First-principles data

With RPBE ΔSCF on r²SCAN+rVV10 geometries, we obtain for a surface Ru atom (bonded to 9 Ru, and to O of the adsorbate; level with the adsorbate-free surface's top heavy atom) beside intact adsorbed iPrOH on clean (0001) surface of ruthenium (adsorbed at a surface density of 0.99 × 10¹⁴ per cm²) a core-level Ru 3d5/2 binding energy (from the Fermi level, calibrated to one measured line) of 279.82 eV and a core-level Ru 3d5/2 binding-energy shift (relative to the substrate's own line) of -0.17 eV.

Calculations on a surface Ru atom (bonded to 6 Al and 4 Ru, and to I of the adsorbate; 0.1 Å above the adsorbate-free surface's top heavy atom; one of 5 alike) beside reacted SiI4 (split into ISi (on Ru) and 3 × I (on Ru)) on RuAl(110) (clean surface) (adsorbed at a surface density of 1.00 × 10¹⁴ per cm²) with PBEsol ΔSCF on r²SCAN+rVV10 geometries (remark: its lab check passed, but had no case like this; its calibration, in a metal, may not carry over; other products may be lower) yield a core-level Ru 3d5/2 binding energy (from the Fermi level, calibrated to one measured line) of 278.76 eV.

With HSE06 ΔSCF on r²SCAN+rVV10 geometries, we obtain for a Ru atom (bonded to 10 C) of intact adsorbed (2,4-dimethylpentadienyl)(ethylcyclopentadienyl)ruthenium on hydroxylated monoclinic HfO<sub>2</sub> (-111) facet with 2.3 terminal OH and 2.3 μ-OH groups per nm² (adsorbed at a surface density of 0.76 × 10¹⁴ per cm²) (remark: its lab check passed, but had no case like this; its calibration, in a metal, may not carry over; less sure for a transition metal in a compound) a core-level Ru 3d5/2 binding energy (from the vacuum level of the adsorbate-free surface, calibrated to one measured line) of 285.64 eV.